First-principles data

[r2SCAN] AuPdBa2 (No. 123): PDOS(EF) of barium 5d orbitals per eV per atom of Ba = 0.64, PDOS(EF) of palladium 4d orbitals per eV per atom of Pd = 0.072, PDOS(EF) of gold 5d orbitals per eV per atom of Au = 0.036